DFT results

compound & symmetry & case & method & remark & result \\
\hline
rhombohedral In1 Rh1 Sr1 Zn1 & R3m, rhombohedral & - & optPBE-vdW & - & electronic density of states near the Fermi level (within about 0.2 eV) 0.674 states/eV per atom; average v$_F$ 3.495 10⁵ m/s \\
cubic Au1 Ni4 Yb1 & F$\bar{4}$3m, cubic & Va$_\text{Ni}$ (q = 0) center, 24-atom cell, from the pure elements & mBEEF & doubtful: it includes the strain energy of another functional's geometry & formation energy E$_f$ 0.91 eV \\
MgNd2Ni2 & P4/mbm & (100) surface, 3.7 Å film & DFT-r2SCAN & - & net spin moment 1.52 μB per atom \\
trigonal As2 La1 Li3(10$\bar{1}$0) & P$\bar{3}$m1, trigonal & 7.5 Å film & PET-OMat-S (machine-learned potential) & - & surface energy γ 0.98 J/m^2 \\
tetragonal As1 Ca1 Li1 & P4/nmm, tetragonal & - & DFT-HSE06 & - & theoretical widest band gap in the vicinity of the Fermi level 1.671 eV; theoretical gap between the highest occupied and lowest unoccupied levels 1.671 eV \\
tetragonal Al1 Fe5 V4(101) & P4/mmm, tetragonal & 11.1 Å film & DFT-r2SCAN & doubtful & mean distance to the closest neighbouring atom 2.458 Å; film thickness (nucleus to nucleus) 10.76 Å; closest atom–atom distance 2.369 Å \\
orthorhombic Ge6 Mo1 Zr2 & C222, orthorhombic & - & DFT-PBEsol & - & formation energy from the elements -0.49 eV per atom \\
hexagonal B4 Ta1 V1(11$\bar{2}$0) & P6/mmm, hexagonal & 6.1 Å film & DFT-r2SCAN & - & electronic density of states near the Fermi level (within about 0.2 eV) 0.236 states/eV per atom \\
MoRu2Ni & - & (100) film, about 8 Å thick ({11-20} on the underlying hexagonal axes) & DFT-PBEsol & - & electronic density of states near the Fermi level (within about 0.2 eV) 1.234 states/eV per atom \\
Sn2Te3 & Pnma & - & MACE-MPA-0 (machine-learned potential) & doubtful: it includes the strain energy of another functional's geometry & formation energy from the elements -0.18 eV per atom \\
rhombohedral O12 V1 Y6 & R$\bar{3}$, rhombohedral & - & BLYP+U & - & electronic density of states near the Fermi level (within about 0.4 eV) 0.604 states/eV per atom \\
tetragonal Nb5 Pd2 & I4/mmm, tetragonal & - & HSEsol & - & electronic density of states near the Fermi level (within about 0.4 eV) 0.705 states/eV per atom \\
Cu3Al5 & C2/m & (100) surface, 9.2 Å film & MS-PBEl & - & WF 4.30 eV \\
TiPt & P4/mmm & - & AM05 & - & electronic density of states near the Fermi level (within about 0.4 eV) 1.000 states/eV per atom \\
triclinic In2 O6 V1 Zn1 & P1, triclinic & Va$_\text{In}$ (q = 0) center (site 1 of 2), 30-atom cell, from the pure elements & r2SCAN+D3(BJ)-ATM & - & formation energy E$_f$ 2.82 eV \\
monoclinic Ge1 S2 Se4 Sn2 & C2/m, monoclinic & Bi$_\text{Sn}$ center, 1 in 6 & rVV10 & doubtful & total spin moment per cell 0.329 μ_B; maximum site-projected spin moment 0.042 μ_B \\